Calculated properties

- orthorhombic Mg1 N2 Sn1 in Pna2_1, interstitial helium (He_i): r²SCAN (remark: in a cell of 16 atoms) He binding energy (one added atom) -1.19 eV, relaxation volume Ω_rel of an interstitial helium atom 3.2 Å3
- rhombohedral La1 Na1 Te2 (10-14) surface in R-3m: r2SCAN+rVV10 ionisation energy 5.0 eV
- C49 TiSi2 in Cmcm: RPBE (remark: −0.73 eV on another face) RPBE Ead(CO) -1.10 eV
- 2H-SiC in P6_3mc: r²SCAN m*_DOS,e 0.58 m0, hole DOS mass 1.98 m0, effective electron mass mn* in the direction of lowest mass 0.26 m0, m*e along the heaviest axis 0.43 m0, splitting between the spin-up and spin-down conduction band minima 0.00 eV, minimum energy spacing between the highest and second-highest valence bands near the band edge 0.00 eV; vs experimental value: SiC (α, P63mc): electron mass 0.6 m_e (averaged effective mass)
- tetragonal Co8 Hf6 Sc3 in I4/mmm, neutral missing scandium atom (V_Sc), in the scandium-rich limit: r²SCAN energy of formation 2.4 eV
- monoclinic F2 Ga8 O11 in C2/m: r2SCAN+rVV10 ρ 5.74 g cm⁻³, decomposition energy ΔEd (compound minus competing phases) 26 meV per atom, cohesive energy Ec 4.91 eV atom⁻¹
- orthorhombic Al2 Cu3 Sr1 in Pnma: r²SCAN enthalpy of formation -0.3 eV atom⁻¹
- orthorhombic Be1 Cd2 Mg1 S4 in C222_1: HSE average volume per atom 22 Å3/atom
- Pd2Cu8Be9Pb in P4/nmm: r²SCAN net spin moment 0.0 μB/atom
- monoclinic Hf1 O6 Ta1 Y1 in P2_1/c: r²SCAN ρ 8.06 g cm⁻³, decomposition energy ΔEd (compound minus competing phases) 35 meV per atom, cohesive energy Ec 7.54 eV atom⁻¹
- orthorhombic As1 Hf4 N4 Te1 (0 0 1) surface in Pmmm: r²SCAN vacuum work function 6.2 eV
- orthorhombic Cs1 Ir3 O6 in Cmcm: r²SCAN ρ 7.63 g cm⁻³, decomposition energy ΔEd (compound minus competing phases) 72 meV per atom, cohesive energy Ec 4.87 eV atom⁻¹, total DOS at the Fermi energy 0.82 per eV per atom